Relaxed structures from a DFT study of Ir on Si's site at the 30° Shockley partial in Si (Fd-3m)

They can include metastable forms and reference structures, such as a clean host or a free molecule. Learned potentials proposed many of the starting structures, and made any amorphous part.

The defect in the dipole's cell (IrSi575, charge -1), relaxed in r2SCAN:
576
Lattice="20.5541 -18.8822 0.9265 19.5229 18.8822 -0.7957 0 0 15.3992" pbc="T T T"
Si 11.994 9.028 -0.305
Si 27.568 9.822 -0.268
Si 25.383 6.668 -0.183
Si 25.363 9.018 -0.187
Si 14.235 9.809 -0.192
Si 14.261 12.176 -0.166
Si 21.018 2.741 -0.054
Si 16.55 3.531 -0.087
Si 23.226 3.53 -0.083
Si 16.499 5.888 -0.149
Si 23.172 5.882 -0.131
Si 18.725 6.668 -0.124
Si 18.707 9.024 -0.134
Si 20.931 9.807 -0.133
Si 20.94 12.164 -0.101
Si 23.159 12.949 -0.13
Si 16.503 12.953 -0.105
Si 23.193 15.306 -0.063
Si 16.561 15.312 -0.028
Si 18.802 16.106 -0.009
Si 12.378 -0.411 0.14
Si 14.55 0.388 0.065
Si 12.423 -2.779 0.264
Si 28.116 -6.633 0.401
Si 10.29 -6.036 0.434
Si 10.284 -3.728 0.436
Si 30.425 -3.542 0.472
Si 8.049 -6.728 0.555
Si 30.374 -5.889 0.584
Si 5.877 -2.773 0.672
Si 32.637 -2.762 0.9
Si 5.95 -0.391 0.85
Si 3.785 0.412 0.943
Si 39.547 -0.407 1.071
Si 37.353 0.394 1.124
Si 4.062 2.767 1.163
Si 6.33 3.534 1.244
Si 32.822 -0.404 1.292
Si 6.377 5.899 1.319
Si 33.111 3.601 1.431
Si 33.133 5.94 1.476
Si 8.625 6.653 1.521
Si 30.904 2.859 1.638
Si 28.701 6.709 1.599
Si 28.689 9.048 1.626
Si 10.892 9.807 1.615
Si 9.184 -0.624 1.717
Si 10.948 2.695 1.682
Si 13.136 5.878 1.687
Si 26.509 5.878 1.721
Si 15.358 9.029 1.746
Si 24.254 9.799 1.747
Si 24.351 2.743 1.839
Si 13.173 3.516 1.763
Si 26.556 3.519 1.756
Si 19.842 5.881 1.809
Si 15.367 6.667 1.762
Si 22.059 6.665 1.795
Si 22.037 9.018 1.787
Si 17.59 9.81 1.789
Si 24.254 12.149 1.776
Si 17.608 12.169 1.823
Si 19.838 12.954 1.835
Si 28.835 -0.418 1.902
Si 24.474 0.39 1.923
Si 17.678 2.743 1.86
Si 19.896 3.527 1.861
Si 19.888 15.312 1.909
Si 22.113 16.109 1.887
Si 15.595 -0.401 2.039
Si 22.272 -0.4 1.966
Si 11.244 0.368 2.036
Si 17.801 0.391 1.997
Si 17.959 -16.118 2.096
Si 20.185 -15.319 2.079
Si 20.24 -12.961 2.15
Si 20.195 -3.533 2.1
Si 15.726 -2.755 2.124
Si 22.419 -2.752 2.095
Si 15.821 -12.16 2.203
Si 22.47 -12.174 2.167
Si 15.825 -9.811 2.227
Si 22.492 -9.814 2.195
Si 18.041 -9.026 2.19
Si 24.725 -9.032 2.242
Si 18.023 -6.672 2.175
Si 24.722 -6.669 2.216
Si 13.572 -5.908 2.24
Si 20.242 -5.888 2.163
Si 13.528 -3.554 2.19
Si 26.933 -3.518 2.193
Si 30.885 0.596 2.243
Si 11.388 -9.07 2.345
Si 26.954 -5.881 2.295
Si 9.169 -2.885 2.328
Si 29.173 -2.739 2.287
Si 29.204 -9.846 2.406
Si 11.377 -6.731 2.369
Si 31.479 -6.711 2.517
Si 6.943 -5.957 2.499
Si 6.96 -3.618 2.547
Si 33.717 -5.92 2.691
Si 7.254 0.367 2.699
Si 33.79 -3.555 2.785
Si 36.041 -2.781 2.848
Si 2.714 -0.404 2.862
Si 0.522 0.399 2.916
Si 36.289 -0.421 3.048
Si 34.122 0.376 3.131
Si 7.475 2.708 3.152
Si 34.197 2.757 3.307
Si 32.027 6.712 3.42
Si 9.745 3.435 3.538
Si 29.791 3.706 3.528
Si 9.752 5.827 3.482
Si 29.788 6.016 3.535
Si 11.993 6.635 3.595
Si 12.002 9.008 3.562
Si 27.584 9.806 3.58
Si 14.315 2.736 3.73
Si 27.654 2.753 3.69
Si 16.493 5.884 3.703
Si 23.182 5.882 3.715
Si 18.719 6.667 3.727
Si 25.396 6.666 3.655
Si 18.706 9.024 3.716
Si 25.37 9.018 3.657
Si 14.237 9.805 3.666
Si 20.93 9.81 3.716
Si 14.264 12.173 3.699
Si 20.945 12.167 3.748
Si 23.167 12.954 3.717
Si 27.704 0.382 3.798
Si 21.027 2.741 3.792
Si 16.541 3.526 3.765
Si 23.235 3.529 3.762
Si 16.503 12.951 3.757
Si 16.566 15.31 3.845
Si 23.214 15.311 3.784
Si 18.955 -0.396 3.912
Si 25.526 -0.401 3.892
Si 14.436 0.386 3.946
Si 21.158 0.388 3.886
Si 18.799 16.106 3.856
Si 21.273 -16.114 3.997
Si 16.88 -15.317 4.046
Si 23.515 -15.319 4.022
Si 16.855 -3.54 4.045
Si 23.538 -3.537 4.05
Si 19.065 -2.75 4.015
Si 12.223 -0.429 4.046
Si 16.917 -12.96 4.11
Si 23.576 -12.959 4.096
Si 19.137 -12.172 4.084
Si 19.149 -9.815 4.112
Si 21.373 -9.03 4.116
Si 21.358 -6.673 4.099
Si 16.907 -5.893 4.101
Si 23.584 -5.894 4.125
Si 12.415 -2.776 4.121
Si 25.762 -2.748 4.078
Si 25.818 -12.182 4.162
Si 12.51 -9.838 4.241
Si 25.847 -9.814 4.183
Si 14.715 -9.031 4.162
Si 14.696 -6.682 4.153
Si 28.088 -9.034 4.303
Si 28.099 -6.653 4.253
Si 10.246 -5.917 4.291
Si 10.225 -3.556 4.299
Si 30.351 -3.455 4.304
Si 8.047 -6.729 4.405
Si 30.342 -5.845 4.372
Si 5.917 -2.791 4.516
Si 6.13 -0.428 4.639
Si 32.637 -2.744 4.681
Si 3.921 0.393 4.748
Si 30.929 0.601 4.701
Si 32.983 -0.409 5.03
Si 39.492 -0.406 4.964
Si 37.299 0.395 5.029
Si 4.081 2.758 5.004
Si 6.344 3.523 5.078
Si 6.385 5.892 5.162
Si 33.13 3.607 5.251
Si 33.139 5.945 5.321
Si 30.929 2.854 5.361
Si 8.631 6.651 5.368
Si 10.877 9.845 5.447
Si 10.92 2.681 5.548
Si 13.128 5.863 5.549
Si 28.698 6.717 5.498
Si 28.689 9.054 5.5
Si 13.159 3.497 5.623
Si 26.542 3.542 5.613
Si 26.5 5.895 5.58
Si 15.362 6.658 5.616
Si 22.06 6.666 5.638
Si 15.358 9.021 5.6
Si 22.037 9.018 5.634
Si 17.591 9.804 5.642
Si 24.253 9.799 5.591
Si 24.251 12.147 5.627
Si 28.978 -0.366 5.667
Si 17.682 2.744 5.704
Si 24.343 2.745 5.695
Si 19.898 3.528 5.705
Si 19.844 5.882 5.654
Si 17.614 12.164 5.676
Si 19.843 12.952 5.685
Si 22.125 16.109 5.733
Si 15.629 -0.402 5.842
Si 22.246 -0.401 5.841
Si 17.823 0.391 5.816
Si 24.442 0.39 5.811
Si 19.898 15.31 5.76
Si 20.18 -15.318 5.938
Si 17.952 -16.117 5.957
Si 20.236 -12.96 6.004
Si 15.825 -12.157 6.049
Si 22.466 -12.17 6.021
Si 22.49 -9.81 6.046
Si 18.041 -9.026 6.042
Si 18.018 -6.673 6.03
Si 20.235 -5.89 6.017
Si 13.535 -3.558 6.037
Si 20.179 -3.535 5.955
Si 15.732 -2.756 5.963
Si 22.395 -2.753 5.954
Si 11.087 0.348 5.987
Si 15.825 -9.808 6.078
Si 24.724 -9.028 6.095
Si 24.72 -6.664 6.068
Si 13.579 -5.91 6.083
Si 26.955 -5.873 6.147
Si 26.921 -3.505 6.05
Si 29.16 -2.692 6.147
Si 11.39 -9.071 6.171
Si 11.381 -6.734 6.17
Si 29.203 -9.847 6.258
Si 31.445 -6.653 6.344
Si 9.144 -2.874 6.306
Si 6.938 -5.96 6.353
Si 6.944 -3.623 6.426
Si 33.693 -5.9 6.537
Si 33.729 -3.532 6.63
Si 35.992 -2.768 6.694
Si 2.776 -0.403 6.662
Si 0.582 0.399 6.729
Si 7.09 0.396 6.653
Si 36.149 -0.402 6.939
Si 9.14 -0.621 6.962
Si 33.94 0.416 7.044
Si 7.446 2.728 7.023
Si 34.154 2.779 7.165
Si 9.745 5.835 7.337
Si 32.03 6.713 7.268
Si 9.731 3.446 7.395
Si 29.85 3.539 7.367
Si 29.831 5.901 7.378
Si 11.983 6.657 7.44
Si 11.988 9.041 7.403
Si 27.569 9.823 7.43
Si 27.655 2.766 7.533
Si 25.378 6.68 7.504
Si 25.361 9.025 7.506
Si 14.232 9.814 7.51
Si 14.253 12.182 7.54
Si 27.842 0.421 7.601
Si 14.332 2.732 7.577
Si 21.014 2.742 7.641
Si 16.551 3.53 7.613
Si 23.22 3.535 7.609
Si 16.501 5.886 7.553
Si 23.17 5.886 7.564
Si 18.727 6.666 7.576
Si 18.709 9.023 7.568
Si 20.933 9.807 7.567
Si 20.942 12.163 7.601
Si 23.162 12.948 7.57
Si 16.497 12.955 7.598
Si 23.197 15.305 7.64
Si 25.628 -0.391 7.71
Si 21.11 0.388 7.742
Si 16.545 15.315 7.682
Si 18.793 16.107 7.697
Si 21.287 -16.114 7.843
Si 12.379 -0.412 7.839
Si 18.908 -0.398 7.771
Si 14.551 0.385 7.766
Si 16.858 -15.32 7.901
Si 23.528 -15.32 7.864
Si 23.582 -12.96 7.941
Si 19.131 -12.173 7.937
Si 21.36 -6.671 7.949
Si 16.84 -3.538 7.898
Si 23.531 -3.53 7.899
Si 19.046 -2.751 7.867
Si 25.756 -2.742 7.934
Si 16.908 -12.962 7.963
Si 25.824 -12.187 8.007
Si 19.148 -9.816 7.963
Si 25.848 -9.817 8.032
Si 14.709 -9.035 8.013
Si 21.372 -9.029 7.968
Si 14.686 -6.685 8.007
Si 16.897 -5.892 7.954
Si 23.586 -5.888 7.977
Si 12.425 -2.78 7.963
Si 12.495 -9.823 8.092
Si 28.088 -6.648 8.11
Si 10.291 -6.036 8.133
Si 10.286 -3.728 8.135
Si 28.086 -9.031 8.154
Si 30.323 -5.823 8.228
Si 30.316 -3.432 8.173
Si 8.051 -6.728 8.253
Si 5.88 -2.773 8.374
Si 32.59 -2.721 8.552
Si 5.951 -0.391 8.551
Si 3.787 0.412 8.645
Si 39.545 -0.406 8.774
Si 37.351 0.394 8.829
Si 4.063 2.768 8.865
Si 6.332 3.536 8.945
Si 32.816 -0.379 8.982
Si 6.377 5.902 9.022
Si 33.111 3.603 9.132
Si 33.133 5.943 9.176
Si 8.627 6.658 9.223
Si 30.902 2.867 9.341
Si 28.701 6.715 9.3
Si 28.69 9.052 9.327
Si 10.87 9.865 9.301
Si 9.185 -0.625 9.418
Si 10.949 2.695 9.382
Si 26.532 3.569 9.449
Si 13.136 5.88 9.386
Si 26.497 5.913 9.415
Si 15.357 9.031 9.446
Si 24.256 9.798 9.447
Si 24.34 2.754 9.531
Si 13.174 3.516 9.463
Si 19.843 5.88 9.509
Si 15.368 6.668 9.462
Si 22.06 6.664 9.495
Si 22.039 9.017 9.487
Si 17.59 9.81 9.489
Si 24.257 12.147 9.476
Si 17.606 12.17 9.523
Si 19.837 12.954 9.534
Si 28.809 -0.372 9.61
Si 24.456 0.401 9.608
Si 17.68 2.742 9.56
Si 19.897 3.526 9.56
Si 19.886 15.312 9.609
Si 22.112 16.108 9.587
Si 15.596 -0.402 9.739
Si 22.258 -0.396 9.656
Si 11.245 0.368 9.736
Si 17.801 0.39 9.697
Si 17.959 -16.118 9.799
Si 20.186 -15.319 9.781
Si 20.175 -3.533 9.8
Si 15.728 -2.756 9.825
Si 22.388 -2.748 9.799
Si 20.24 -12.961 9.851
Si 15.821 -12.159 9.904
Si 22.469 -12.174 9.868
Si 15.824 -9.81 9.928
Si 22.491 -9.813 9.897
Si 18.041 -9.026 9.891
Si 24.722 -9.03 9.945
Si 18.021 -6.673 9.877
Si 24.716 -6.667 9.921
Si 13.573 -5.907 9.941
Si 20.239 -5.887 9.867
Si 13.529 -3.554 9.89
Si 26.892 -3.505 9.906
Si 30.876 0.605 9.944
Si 11.39 -9.067 10.046
Si 26.945 -5.871 10.007
Si 9.172 -2.885 10.028
Si 29.115 -2.692 10.035
Si 29.201 -9.84 10.111
Si 11.378 -6.729 10.069
Si 31.434 -6.624 10.206
Si 6.945 -5.958 10.199
Si 6.964 -3.619 10.248
Si 33.691 -5.897 10.383
Si 7.256 0.367 10.399
Si 33.704 -3.535 10.482
Si 35.987 -2.773 10.542
Si 2.714 -0.404 10.562
Si 0.522 0.401 10.617
Si 36.276 -0.419 10.748
Si 34.106 0.375 10.841
Si 7.477 2.709 10.852
Si 34.191 2.756 11.008
Si 32.027 6.713 11.121
Si 9.747 3.437 11.238
Si 29.786 3.712 11.231
Si 9.753 5.83 11.181
Si 29.788 6.02 11.237
Si 11.992 9.034 11.244
Si 11.989 6.652 11.283
Si 27.584 9.807 11.281
Si 14.317 2.735 11.428
Si 27.628 2.812 11.369
Si 16.495 5.883 11.402
Si 23.182 5.883 11.416
Si 18.721 6.666 11.426
Si 25.394 6.672 11.363
Si 18.707 9.023 11.414
Si 25.37 9.022 11.361
Si 14.231 9.816 11.359
Si 20.931 9.808 11.415
Si 14.25 12.186 11.39
Si 20.946 12.166 11.446
Si 23.169 12.951 11.417
Si 27.651 0.467 11.468
Si 21.026 2.742 11.493
Si 16.543 3.525 11.465
Si 23.233 3.53 11.463
Si 16.493 12.956 11.45
Si 16.542 15.316 11.531
Si 23.216 15.31 11.482
Si 18.783 16.107 11.547
Si 18.955 -0.396 11.612
Si 25.5 -0.383 11.57
Si 14.438 0.385 11.646
Si 21.158 0.39 11.587
Si 21.274 -16.113 11.699
Si 16.875 -15.318 11.746
Si 23.516 -15.316 11.723
Si 16.853 -3.54 11.749
Si 23.521 -3.526 11.743
Si 19.06 -2.749 11.721
Si 12.225 -0.429 11.746
Si 16.916 -12.961 11.811
Si 23.578 -12.956 11.797
Si 19.136 -12.17 11.785
Si 19.15 -9.813 11.814
Si 21.375 -9.026 11.818
Si 21.363 -6.669 11.802
Si 16.907 -5.893 11.803
Si 23.589 -5.881 11.831
Si 12.417 -2.776 11.822
Si 25.735 -2.725 11.793
Si 25.819 -12.177 11.864
Si 12.511 -9.837 11.942
Si 25.849 -9.808 11.885
Si 14.715 -9.031 11.863
Si 14.696 -6.681 11.854
Si 28.086 -9.022 12.007
Si 28.098 -6.641 11.964
Si 10.247 -5.917 11.991
Si 10.227 -3.556 12
Si 8.048 -6.728 12.106
Si 30.315 -5.782 12.102
Si 30.211 -3.364 12.134
Si 5.919 -2.791 12.214
Si 6.13 -0.428 12.337
Si 32.569 -2.733 12.417
Si 3.922 0.394 12.447
Si 30.878 0.555 12.396
Si 32.954 -0.405 12.736
Si 39.487 -0.406 12.661
Si 37.292 0.395 12.728
Si 4.082 2.759 12.703
Si 6.345 3.525 12.778
Si 6.387 5.894 12.861
Si 33.11 3.587 12.951
Si 33.13 5.93 13.021
Si 30.906 2.819 13.058
Si 8.632 6.654 13.067
Si 10.88 9.849 13.141
Si 28.86 -0.475 13.243
Si 10.921 2.682 13.246
Si 13.127 5.869 13.238
Si 28.697 6.716 13.2
Si 28.689 9.053 13.201
Si 13.158 3.501 13.316
Si 26.541 3.541 13.324
Si 26.5 5.894 13.288
Si 15.361 6.661 13.311
Si 22.062 6.664 13.341
Si 15.355 9.024 13.292
Si 22.038 9.017 13.335
Si 17.589 9.806 13.337
Si 24.254 9.796 13.297
Si 24.251 12.145 13.33
Si 17.684 2.745 13.406
Si 24.341 2.746 13.397
Si 19.9 3.527 13.408
Si 19.845 5.882 13.356
Si 17.611 12.165 13.367
Si 19.841 12.953 13.38
Si 19.894 15.311 13.449
Si 22.122 16.108 13.426
Si 15.631 -0.402 13.544
Si 22.247 -0.399 13.542
Si 17.827 0.392 13.518
Si 24.442 0.393 13.512
Si 20.18 -15.313 13.637
Si 17.951 -16.116 13.657
Si 20.241 -12.953 13.703
Si 15.818 -12.165 13.749
Si 22.473 -12.158 13.721
Si 22.505 -9.793 13.746
Si 18.038 -9.028 13.742
Si 18.018 -6.674 13.731
Si 20.236 -5.889 13.718
Si 13.536 -3.557 13.739
Si 20.182 -3.534 13.66
Si 27.07 -3.36 13.684
Si 15.733 -2.755 13.667
Si 22.399 -2.751 13.658
Si 11.088 0.349 13.686
Si 15.822 -9.814 13.778
Si 24.742 -8.995 13.795
Si 24.764 -6.618 13.768
Si 13.578 -5.91 13.783
Si 27.007 -5.772 13.846
Si 11.389 -9.071 13.871
Si 11.381 -6.734 13.871
Si 29.205 -9.844 13.956
Si 31.443 -6.652 14.046
Si 9.144 -2.874 14.005
Ir 29.224 -2.602 14.023
Si 6.937 -5.96 14.054
Si 6.944 -3.623 14.125
Si 33.691 -5.897 14.236
Si 33.724 -3.529 14.331
Si 35.988 -2.769 14.392
Si 2.775 -0.403 14.359
Si 0.582 0.4 14.425
Si 7.089 0.396 14.352
Si 36.142 -0.403 14.638
Si 9.14 -0.621 14.661
Si 33.928 0.408 14.747
Si 7.447 2.727 14.722
Si 34.149 2.772 14.864
Si 9.745 5.834 15.034
Si 32.027 6.707 14.968
Si 9.731 3.445 15.093
Si 29.847 3.526 15.063
Si 29.829 5.891 15.077
Si 11.986 6.649 15.134
Si 27.669 2.717 15.224
Si 27.85 0.35 15.271
Si 14.33 2.736 15.274
Si 25.626 -0.392 15.419
Si 21.119 0.386 15.449
Si 21.288 -16.113 15.54
Si 18.915 -0.398 15.474
Si 16.853 -15.322 15.599
Si 23.528 -15.318 15.562
Si 23.584 -12.957 15.638
Si 19.131 -12.173 15.635
Si 21.369 -6.668 15.646
Si 16.844 -3.538 15.601
Si 23.571 -3.527 15.586
Si 19.053 -2.751 15.572
Si 25.814 -2.738 15.601
Si 16.907 -12.964 15.661
Si 25.826 -12.182 15.705
Si 19.151 -9.815 15.662
Si 25.855 -9.81 15.728
Si 14.708 -9.037 15.713
Si 21.376 -9.025 15.666
Si 14.685 -6.686 15.706
Si 16.896 -5.893 15.654
Si 23.598 -5.882 15.671
Si 12.494 -9.827 15.791
Si 28.091 -9.018 15.849
